DFT results

Compound & Space group & System & Functional & Remark & Result \\
\hline
RbTaO3 & Pm-3m & - & r²SCAN & - & formation energy -2.84 eV atom⁻¹ \\
Ir$_{16}$Y$_{7}$LiO$_{48}$ & P31m, #157 & - & r²SCAN & - & volume per atom 12.4 Å³/atom \\
AlGa$_{2}$Hf & I$\bar{4}$m2, #119 & (112) slab & r²SCAN & on (112), C next to Ga and Hf, H to Al and Hf & final-state energy for CH$_{4}$ dissociation onto adjacent sites (r2SCAN) 0.02 eV \\
Sr7Sc16TeSe32 & C2/m & - & HSEsol & - & formation energy -1.94 eV atom⁻¹ \\
Na15Cu(CN2)8 & Cm & no spin & r²SCAN & - & crystal density 2.38 g/cm^3; crystal binding energy relative to isolated atoms 4.45 eV atom⁻¹ \\
W4Ga2C3 & P63/mmc & - & r²SCAN & - & formation energy 0.04 eV atom⁻¹ \\
InLi$_{3}$Se$_{2}$Cl$_{2}$ & P$\bar{4}$m2, #115 & - & r2SCAN+rVV10 & - & crystal density 3.30 g/cm^3; formation energy with respect to competing phases 23 meV per atom; crystal binding energy relative to isolated atoms 3.50 eV atom⁻¹ \\
YSc2Co12Ga3 & P6/mmm & - & r²SCAN & - & crystal density 7.36 g/cm^3; formation energy with respect to competing phases 59 meV per atom; crystal binding energy relative to isolated atoms 4.51 eV atom⁻¹; D(E$_{F}$) 0.72 per eV per atom \\
SnAg$_{2}$Cl$_{6}$ & R$\bar{3}$, #148 & (0001) slab & r2SCAN+rVV10 & - & surface energy 0.12 J m-2 \\
La$_{2}$GeSb & P4$_{2}$/mmc, #131 & - & r2SCAN+rVV10 & - & crystal density 6.03 g/cm^3; formation energy with respect to competing phases 145 meV per atom; crystal binding energy relative to isolated atoms 4.92 eV atom⁻¹; D(E$_{F}$) 0.83 per eV per atom \\
Rh$_{17}$Gd$_{7}$ & P$\bar{4}$3m, #215 & (111) slab & r²SCAN & - & surface energy 1.85 J m-2 \\
SnCd$_{6}$Se$_{8}$ & F$\bar{4}$3m, #216 & - & r2SCAN+rVV10 & - & net magnetization 0.00 μ_B/atom \\
Pt$_{3}$AsTe$_{5}$ & P31m, #157 & (0001) slab & RPBE & - & adsorption energy of atomic hydrogen at the GGA-RPBE level 0.02 eV \\
LaSi2 & P42/mmc & - & r²SCAN & - & shear elastic modulus 38 GPa; elastic modulus 98 GPa \\
Ba6ZnSnO2 & Imm2 & - & r²SCAN & - & volume per atom 32.5 Å³/atom \\
LaB$_{3}$O$_{6}$ & R$\bar{3}$c, #167 & (10$\bar{1}$4) slab & r2SCAN+rVV10 & - & valence band maximum below the vacuum level 7.40 eV \\
La$_{2}$Ca$_{3}$Ge$_{5}$ & Cmcm, #63 & - & a learned potential, on a structure that the potential relaxed and DFT didn't & - & MLIP-relaxed volume (no DFT relaxation) 25.28 Å³/atom; MLIP formation energy (MLIP-relaxed structure, no DFT relaxation) -0.752 eV atom⁻¹; machine-learned force field energy above the hull of competing phases (MLFF-optimised geometry, not optimised by DFT) 32 meV per atom \\
Gd12Al17Si3O45N3 & P1 & - & HSE & - & calculated direct band gap 4.66 eV; calculated E$_{gap}$ with SO coupling 4.65 eV \\
B1 TiC & - & dilute limit of Cu doping & r²SCAN & - & V(cell with one Cu solute) − V(pristine cell) 9.7 Å3; ΔH$_{sol}$(saturation) − ΔH$_{sol}$(elemental reference) 0.00 eV \\
ZnAlReO3N & P-4m2 & - & r²SCAN & - & crystal density 7.92 g/cm^3; formation energy with respect to competing phases -28 meV per atom; crystal binding energy relative to isolated atoms 5.61 eV atom⁻¹ \\
AlSi3C3N & P3m1 & - & r²SCAN & - & calculated E$_{gap}$ 2.48 eV \\
Hf4Mn7Bi4 & P-3m1 & - & r²SCAN & - & crystal density 10.30 g/cm^3; formation energy with respect to competing phases 95 meV per atom; crystal binding energy relative to isolated atoms 3.88 eV atom⁻¹; D(E$_{F}$) 0.49 per eV per atom \\
ZrGaSi & Cmcm & (010) surface & the study of adsorption in HSE06+D4 (starting from r2SCAN's structures) & - & H* adsorption energy ΔE$_{ads}$ (hybrid DFT, HSE06+D4) -0.01 eV \\
Ta$_{2}$Pb$_{2}$Sr$_{7}$N$_{6}$ & C2/c, #15 & - & r2SCAN+rVV10 & - & formation energy -1.07 eV atom⁻¹ \\